First-principles data

formula & space group & case & method & result \\
\hline
Na2BH4 & P21/m & - & r²SCAN & mass density 1.02 g/cc; cohesive energy E$_c$ 2.80 eV atom⁻¹; total density of states (TDOS) at E$_F$ 0.096 per eV per atom \\
NaBe$_2$F$_5$ (sodium beryllium fluoride) & P321 & - & r2SCAN+rVV10 & ΔE$_f$ -3.36 eV atom⁻¹ \\
K$_2$Sr$_2$OI$_4$ & Ibam & temperature: 300 & Boltzmann equation in PET-MAD, on a structure that the potential relaxed and DFT didn't & ratio of coherences' conductivity κ$_C$ to total lattice thermal conductivity at 300 K (Boltzmann equation, machine-learned force field) 27 %; relative contribution of four-phonon processes to the scattering of heat-carrying modes at 300 K, from the Boltzmann transport equation with a machine-learned potential 18 %; phonon MFP at 50% of cumulative κ$_L$ at 300 K from the Boltzmann transport equation with an MLIP 2.9 nm \\
Ba$_2$TiSiO$_6$ & Cm & - & derived from HSE06 and from the Bethe-Salpeter equation (on r2SCAN's bands) & S$_1$ exciton transition energy (minimum direct HSE06 gap − E$_b$) 3.77 eV \\
KLaRhH$_6$ (potassium lanthanum rhodium hydride) & Pmmm & - & r2SCAN+rVV10 & mass density 4.46 g/cc; E$_{hull}$ (compound itself excluded from the hull) 52 meV per atom; cohesive energy E$_c$ 3.27 eV atom⁻¹; total density of states (TDOS) at E$_F$ 0.07 per eV per atom \\
intermetallic BaAg$_2$Bi$_2$ & I4/mmm & - & r2SCAN, from the Fermi surface & ⟨ω$_p$⟩ 3.42 eV \\
Li$_2$MgSnTe$_4$ (lithium magnesium tin telluride) & I-42m & - & HSE06 & calculated smallest direct band-gap energy E$_g$,dir 1.84 eV \\
TcOF$_5$ & Pna2$_1$ & - & r2SCAN+rVV10 & ΔE$_f$ -2.00 eV atom⁻¹ \\